Computed values

GaP, S(P)-Vac(P) pair, in the lowest form on its migration path | HSE06 (remark: a rival form or path lies close; not checked against measurements) | P_min (q = -2, EF at VBM), lowest principal value of the elastic dipole tensor Pij (P > 0 for expansion) -13.0 eV | elastic dipole P_mid (intermediate eigenvalue, positive for outward expansion of the crystal), charge -2, EF = VBM 1.8 eV | maximum principal elastic dipole, charge -2, EF − E_VBM = 0 (positive for expansion) 3.7 eV
gas-phase reaction IrO2 → Ir + O2 | transition-state theory on CCSD(T)//PBE0-D3(BJ) with Lindemann falloff (remark: the same calculation in ωB97M-V missed its lab check on main-group rates; the saddle lies below the separated products; a large T1 diagnostic; the program warned about an electronic state; spin-orbit coupling is treated only roughly) | base-10 logarithm of the reaction rate constant in s⁻¹ at 300 °C in N₂ at 100 Pa -34.0
amorphous oxide of In and Zn in the atomic ratio 5:1, O atom (bonded to 4 In and 1 Zn; 3.52 Å from the defect) at an O vacancy holding two H (charge 0; as two H on metals; the missing O was bonded to 2 In and 1 Zn; nearest metals Zn at 1.9 Å, In at 2.2 Å, In at 2.4 Å, Zn at 3.2 Å and In at 3.4 Å) | HSE06 on r2SCAN geometries (remark: such values missed their lab check; a learned potential made the glass; the structure isn't a minimum in HSE06) | ¹⁷O quadrupole coupling C_Q (eQV_zz/h) -1.88 MHz
gas-phase ligand exchange between Pt(acac)2 and SiCl₄ yielding Pt(acac)Cl and SiCl₃OC(CH₃)(CHC(CH₃)(O)), acac: acetylacetonate | PW6B95-D3(BJ)//ωB97X-D3(BJ) (remark: not checked against measurements) | relative enthalpy ΔH of the singlet TS in step 1 of 2 at 298 K (separated reactants as zero) 114.8 kJ mol⁻¹
the gas-phase protolysis Ir(CH3O)2F4 + CH3OH → Ir(CH3O)3F3 + HF | transition-state theory with Eckart tunneling on PW6B95-D3(BJ)//ωB97X-D3(BJ) (remark: the same calculation in ωB97M-V missed its lab check on rates; strong spin-orbit coupling is left out) | log10(k∞/cm³ molecule⁻¹ s⁻¹) at 100 °C -30.5 | log10(k∞/cm³ molecule⁻¹ s⁻¹) at 200 °C -26.9 | log10(k∞/cm³ molecule⁻¹ s⁻¹) at 300 °C -24.5 | log10(k∞/cm³ molecule⁻¹ s⁻¹) at 400 °C -22.8
diamond-cubic Ge (Fd-3m), interstitial Fe, charge +1, 3 unpaired electrons | HSE06 (partly with r2SCAN force constants) + T-matrix (remark: not checked against measurements; leaves out scattering by the defect's spin or reorientation; rough, as its electronic state depends on the k-points; rough, as an atom is too loosely held to be harmonic) | minimum resonant phonon-scattering frequency, sharp or broad, from the phase shifts δ(ω) 1.3 THz
gaseous ScOCl, name: chlorooxoscandium | binary-encounter-Bethe (BEB) theory on G0W0 levels//ωB97X-D3(BJ) (remark: not checked against measurements) | total electron ionization (EI) cross-section maximum 9.44 Å² | electron energy at which the ionization cross section peaks 74 eV
thermal (plasma-free) ALD of Mo on Mo(111), Mo(C₆H₆)₂ + H₂ chemistry, doses: 10 Pa for 2 s then 100 Pa for 10 s, with 5 s purges | a mean-field microkinetic model on optB88-vdW//rev-vdW-DF2 (worse than guessing on published processes) (remark: this model missed its lab check; the model has no sink for the precursor's carbon, so any that stays limits growth; no growth of Mo, with solid C favoured; that may be false, as this functional puts deposition too far uphill) | net per-cycle Mo growth at 100 °C 0.00 atoms/nm² | net per-cycle Mo growth at 200 °C 0.00 atoms/nm² | net per-cycle Mo growth at 300 °C 0.00 atoms/nm² | net per-cycle Mo growth at 400 °C 0.00 atoms/nm²
V_O near the a-HfO₂/a-SiO₂ interface, model 2, 1.2 Å into the amorphous SiO2 from interface 1, total charge 0, reaction: Si-Si + HF → Si-F + H-Si | r2SCAN + transition-state theory with a kT/h prefactor (remark: one path at one site in one model; an end point may not be fully relaxed; may include a change elsewhere in the stack; the reactants have a lower arrangement; not checked against measurements) | log10 kf (kf in s⁻¹, ZPE-corrected) at 125 °C -5.2 | log10 kf (kf in s⁻¹, ZPE-corrected) at 400 °C 2.4
amorphous indium gallium zinc oxide with an atomic ratio of In:Ga:Zn = 1:4:1, O atom (bonded to 3 Ga at 1.81 to 2.05 Å), defect-free, quenched sample 6 | r2SCAN with semicore states (remark: such values missed their lab check; a learned potential made the glass) | ¹⁷O quadrupole coupling C_Q (eQV_zz/h) 5.58 MHz
amorphous In₂O₃ (a-In₂O₃), In atom (bonded to 6 O; 3.02 Å from the defect) at interstitial H (charge -1; as a hydroxyl; nearest metals In at 2.5 Å, In at 2.6 Å, In at 2.8 Å, In at 2.8 Å and In at 3.0 Å) | HSE06 on r2SCAN geometries (remark: such values missed their lab check, which had only other elements; a learned potential made the glass; it may ionize in a larger cell; metals trap two of the electrons, and in HSE06 such forms are almost never as stable as charge +1; includes a lasting rearrangement of the glass) | ¹¹⁵In C_Q -250 MHz
Y- and Mo-codoped o-Hf₀.₅Zr₀.₅O₂ (Pca2₁), Y at 12.5% and Mo at 6.25% of the cation sublattice, stress-free, one quasi-random Hf13Zr13Y4Mo2O64 cell, single domain, axis 1 the long one and 3 along the polarization as counted from fluorite | r²SCAN (remark: not checked against measurements) | 33 component of the piezoelectric stress tensor e -1.74 C m⁻² | 31 component of the piezoelectric stress tensor e -2.53 C m⁻² | 32 component of the piezoelectric stress tensor e -1.80 C m⁻² | 15 component of the piezoelectric stress tensor e -0.37 C m⁻² | 24 component of the piezoelectric stress tensor e 0.61 C m⁻²
fluorite CaF₂, Pb(Ca) center | HSE06 (remark: a further charge may be stable) | q_max (stable charge states) 2 e | lowest stable charge state q -4 e
near-interface V_N, Si₃N₄ on the polar faces of GaN, 2.2 Å into the amorphous Si3N4 from interface 2, the N face, (000-1), of GaN against Si3N4, at a site bonded to 3 Si | TASK (remark: one site in one model; one charge is only metastable; not converged with the cell's size; the same calculation in HSE06 missed its lab check) | thermodynamic charge transition level ε(+1/0) referenced to the GaN valence band maximum 3.15 eV
ZnTe (F-43m) with I on 3.12% of the Te sites (5.6×10²⁰ cm⁻³), periodic array of neutral dopants, at the undoped r2SCAN+rVV10 lattice, no spin-orbit coupling | HSE06 on r2SCAN geometries (remark: this method missed its lab check; the sampled k-points may miss some valleys) | increase in the absorption threshold energy on adding the same number of electrons to the undoped host in jellium 0.664 eV | optical effective mass of the undoped host with the same number of electrons added in a jellium background 0.244 m₀ | unscreened ħω_p (undoped host, same electron count, jellium background) 1.77 eV
unmodified α-Fe₂O₃(01-12) surface, reaction Fe(HCOO)3* + 3 H* (on O) → Fe vacancy holding 3 H + Fe(HCOO)3(g) at a top Fe atom (originally bonded to 5 O), 1.35 nm² cell | rev-vdW-DF2//r2SCAN+rVV10 (remark: not checked against measurements; a state may be metastable; the last uptake includes an O atom's return to its site) | E_des of the etch product 3.64 eV